Computed values

Ge(100) (2×1) reconstructed surface with every dimer atom capped by one H, reaction MoO2Cl2 → MoO2Cl2* (in which the surface's Ge-Ge bond parts), 1.28 nm² cell by HSE06-D3(BJ)//r²SCAN+rVV10 (remark: r2SCAN+rVV10 missed its lab check on barriers) -> activation barrier relative to the adsorbed state 1.38 eV, transition-state energy referenced to the reactants at infinite separation 0.71 eV
amorphous HfO₂ with 6.7×10¹⁴ OH/cm², (cyclopentadienyl)tris(dimethylamido)hafnium adsorbed on a full inhibitor layer of 1-hexyne (bound by BuCCH + OH* → C6H9* + H2O; 5.0 per nm²), less one molecule per cell,, 1.19 nm² cell by optB88-vdW//r²SCAN+rVV10 (remark: not checked against measurements; one patch of a glass that a learned potential made) -> molecular adsorption energy (negative if bound) -1.15 eV
amorphous SiO₂ with 4.1×10¹⁴ OH/cm², Si(NCO)4 adsorbed on a full inhibitor layer of (dimethylamino)trimethylsilane (bound by SiMe3(NMe2) + H* → SiC3H9* + C2H7N; 2.8 per nm²), 1.45 nm² cell by r²SCAN+rVV10 (remark: one patch of a glass that a learned potential made; the slab has a lower form) -> shortest O–H distance between the molecule and the surface (O in the molecule, H in the surface) 2.06 angstrom, precursor Si height relative to the top of the undisturbed layer (highest heavy atom) 0.3 angstrom, q_Bader of the adsorbed molecule -0.03 e
bare TiN(100), Mo(CO)6 adsorbed on a full inhibitor layer of 1-octanethiol (bound by OctSH → C8H17S* + ½ H2; 5.6 per nm²), 1.78 nm² cell, gas at 10 Pa by transition-state theory on optB88-vdW//r²SCAN+rVV10 (remark: not checked against measurements; with estimated vibrations) -> log10 θeq of the intact molecule at 250 °C, neglecting reactions -9.2
disordered RuO2 layer on Ru(0001), with 3.8 OH per nm² (a model of ruthenium's native oxide), reaction [C4H12NSi]* + Ru(EtCp)2 → EtCp* + [C4H12NSi]Ru(EtCp)* (Ru(EtCp)2 = bis(ethylcyclopentadienyl)ruthenium) at a full inhibitor layer of bis(dimethylamino)dimethylsilane (bound by SiMe2(NMe2)2 + H* → SiC4H12N* + C2H7N; 1.9 per nm²), less one molecule per cell,, 1.57 nm² cell by optB88-vdW//r²SCAN+rVV10 (remark: not checked against measurements; a structure isn't fully relaxed; from a constrained structure, not a true saddle; its electronic state is in doubt; one patch of a glass that a learned potential made) -> transition-state energy referenced to the reactants at infinite separation 3.83 eV, activation barrier relative to the adsorbed state 5.02 eV
amorphous MoO₃ with an OH density of 4.1 nm⁻², as a model of native Mo oxide, reaction O-H* + Ru(tmm)(CO)3 → O-Ru(CO)3(tmm·H)* (Ru(tmm)(CO)3 = tricarbonyl(trimethylenemethane)ruthenium) at a full inhibitor layer of aniline (bound by aniline + OH* → C6H6N* + H2O; 2.7 per nm²), less one molecule per cell,, 1.46 nm² cell by optB88-vdW//r²SCAN+rVV10 (remark: not checked against measurements; a structure isn't fully relaxed; one patch of a glass that a learned potential made) -> ΔE, separated reactants → adsorbed products -0.73 eV
model of the native oxide film on cobalt, wurtzite CoO(0001) with bridging OH at a surface density of 5.7 nm⁻², reaction O-H* + Mo(C6H6)2 → O-Mo(C6H6)(C6H6·H)*, 1.40 nm² cell by HSE06-D3(BJ)//r²SCAN+rVV10 (remark: r2SCAN+rVV10 missed its lab check on barriers; a lower path may exist) -> activation barrier relative to the adsorbed state 1.85 eV
amorphous Al₂O₃ surface with 7.2 F atoms per nm², reaction MoCl5 → MoCl4* + Cl*, 1.11 nm² cell by r²SCAN+rVV10 (remark: one patch of a glass that a learned potential made; the slab has a lower form) -> Mo-F distance of the bond formed in the reaction, in the product geometry 2.11 angstrom, Cl-Al distance of the bond formed in the reaction, in the product geometry 2.24 angstrom